DD-RSH-CAM gives Au_{i} in GaAl7N8 [Cm, monoclinic] (ordered alloy) (remark: this charge state isn't settled) a closest gold–nitrogen distance, charge state +3 of 2.17 Å and a closest gold–nitrogen distance, charge state +2 of 1.91 Å.